crystal, symmetry, system, method, remark, result, experiment
GaCuSiSe₄, "I4̄, #82", -, Boltzmann equation in r2SCAN, -, "share of the lattice thermal conductivity that is tunnelling between modes at 300 K by the Boltzmann equation in r2SCAN 1.08 %; ratio of the best direction's lattice thermal conductivity to the worst's at 300 K by the Boltzmann equation in r2SCAN 1.41; lattice thermal conductivity in its worst direction at 300 K by the Boltzmann equation in r2SCAN 6.34 W/(m K); mean width of the phonons, as a share of their frequency, at 300 K by the Boltzmann equation in r2SCAN 1.43 %; mean lattice thermal conductivity at 300 K by the Boltzmann equation in r2SCAN 7.20 W/(m K)", -
UFeO₄, "Pca2₁, #29", -, r2SCAN+U, -, calculated band gap 0.67 eV, -
Fe₃Cu₂S₁₀, "P1, #1", -, DFT-r2SCAN, the magnetic order is undecided, net moment 0.07 μB per atom, -
sulvanite Cu3NbTe4, P-43m, -, DFT-HSE06, -, calculated band gap 1.52 eV, -
Bi₄O₄Se₃, "Cm, #8", -, HSE06+D3, -, calculated band gap 1.31 eV, -
half-Heusler NiMgSb, -, -, "r2SCAN, from the Fermi surface", -, mean plasma frequency 5.92 eV, -
AuAgO₂, "C2/m, #12", temperature: 300, Boltzmann equation in r2SCAN, -, "mean lattice thermal conductivity in r2SCAN at 300 K 10.07 W/(m K); lattice thermal conductivity in its worst direction at 300 K by the Boltzmann equation in r2SCAN 0.81 W/(m K); ratio of the best direction's lattice thermal conductivity to the worst's at 300 K by the Boltzmann equation in r2SCAN 28.69; mean width of the phonons, as a share of their frequency, at 300 K by the Boltzmann equation in r2SCAN 2.86 %; share of the lattice thermal conductivity that is tunnelling between modes at 300 K by the Boltzmann equation in r2SCAN 1.45 %", -
Ti₄SrO₉, "Pmmn, #59", -, DFT-r2SCAN, -, "density-of-states mass of the electrons 8.04 mₑ; density-of-states mass of the holes 11.64 mₑ; electrons' least distance to the next band, among the states near their edge 0.00 eV; electron mass in the lightest direction 1.42 mₑ; electron mass in the heaviest direction 39.03 mₑ; distance from the electrons' edge to the other spin's 0.00 eV", -
(112̄0)-oriented PdRh₃La₆ surface, "R3, #146", -, DFT-r2SCAN, -, surface energy 0.79 J/m², -
KBa4Bi3O, I4/mcm, -, r2SCANh, -, calculated band gap 1.50 eV, -
rhombohedral perovskite GaLaO₃, -, -, DFT-HSE06, -, calculated least direct gap 5.63 eV; density 7.26 g/cm³; energy above competing phases 17 meV/atom, "GaLaO3 (orthorhombic perovskite, Pnma): band gap 4.4 eV; GaLaO3 (perovskite, Pnma): density 7.208 g/cm³ (from unit-cell volume)"
Nb₄CuLi₃O₁₂, "P1, #1", -, DFT-r2SCAN, -, volume 10.7 Å³ per atom, -
CrSiS₃, "R3̄, #148", -, r2SCAN+rVV10, -, energy of formation -0.85 eV per atom, -
Al₃BN₄, "Cm, #8", -, DFT-r2SCAN, -, energy of formation -1.31 eV per atom, -
Ca₂B₆O₁₁, "P2₁/c, #14", -, Boltzmann equation in r2SCAN, -, "share of the lattice thermal conductivity that is tunnelling between modes at 300 K by the Boltzmann equation in r2SCAN 16.67 %; mean width of the phonons, as a share of their frequency, at 300 K by the Boltzmann equation in r2SCAN 1.37 %", -
ν-DyBO3, P-1, -, r2SCAN0, -, density 6.74 g/cm³; energy above competing phases 33 meV/atom, "density 7.113 g/cm³ (χ-DyBO3 (triclinic), polymorph made under high pressure)"